Calculated properties

| compound | symmetry | system | theory | remark | result |
|---|---|---|---|---|---|
| Pd2AgGa | - | (110) film, approx. thickness 8 Å, Cu instead of the outermost Ag | PBEsol | - | calculated Eg 0.0 eV |
| MgYPt2 | Fm-3m, No. 225 | (1 1 0) facet, 9.4 Å thick film | PBEsol | - | electron work function 3.5 eV |
| Cr2Ti2NbN5 | I4mm, No. 107 | - | PBEsol | not the ground state | electronic density of states near the Fermi level (within about 0.4 eV) 0.507 states/eV per atom; spin polarisation near the Fermi level 15.14 %; maximum spin magnetic moment on a single atom 1.976 μB |
| TiIr2Al8 | Immm | Ag substituting for Ir, 1 in 6 | r2SCAN | - | lattice constant a 3.969 Å; unit-cell parameter b 7.534 Å; lattice parameter c 11.40 Å; average distance from the dopant site to its 10 nearest neighbors 2.716 Å; relative variation of the volume per atom 1.021 % |
| In3AlN4 | Pmn21 | neutral In-on-Al antisite, 32-atom cell, from the pure elements | MACE-MPA-0 (machine-learned potential) | - | E_form 2.5 eV |
| Sr2MnTe2F2 | P-4m2, No. 115 | bismuth substitutional on manganese (Bi_Mn), substituted fraction x = 1/4 | vdW-DF2 | - | calculated max. energy gap near EF 0.774 eV; calculated highest occupied to lowest unoccupied eigenvalue gap 0.000 eV |
| HfPtS2Se2 | P3m1, No. 156 | arsenic substitutional on selenium (As_Se) (next to 3 Pt), substituted fraction x = 1/8 | rVV10 | doubtful | net spin magnetisation per cell 0.051 μB; maximum spin magnetic moment on a single atom 0.009 μB |
| YNiGa2 | Cmcm | - | PBEsol+DMFT | - | calculated Eg 0.0 eV |
| Fe7B3 | P63mc, No. 186 | neutral iron vacancy (V_Fe) (site 1 of 3), supercell of 40 atoms | PBEsol+DMFT | - | largest lasting magnetic moment of any d shell in the paramagnetic regime 1.157 μB; highest instantaneous on-site magnetic moment of the d electrons 2.095 μB |
| wurtzite beryllium selenide | - | - | PBEsol | - | optical absorption threshold at 10 per micron 4.534 eV; spectral reflectance at 589 nm 21.09 %; refractive index at 589 nm 2.699; k (589 nm) 0.000; refractive index at 193 nm 2.711; k (193 nm) 2.738 |
| Ca6Mg5Al | Immm, No. 71 | (1 0 0) facet, 8.2 Å thick film | MVS | - | electron work function 3.2 eV |
| zeta′-Au5Sn | - | - | r2SCAN+SOC | - | electronic density of states near the Fermi level (within about 0.4 eV) 0.277 states/eV per atom |
| Au7Zn2Ga2 | Imm2, No. 44 | (0 1 0) facet, 18.5 Å thick film | HSE06 | - | electron work function 4.7 eV |
| ilmenite-type ZnTiO3 | R-3 | Na substituting for Ti, 1 in 8 | optB86b-vdW | - | net spin magnetisation per cell 3 μB; maximum spin magnetic moment on a single atom 0.370 μB |
| Co4ZnGa3 | P4/mmm, No. 123 | (1 1 0) facet, 4.0 Å thick film | HSE06 | doubtful: it includes the strain energy of another functional's geometry | surface energy γ 0.6 J/m² |
| BaRhTeO6 | P312, No. 149 | (11-20) facet, 7.8 Å thick film | HSE06 | - | calculated Eg 0.0 eV |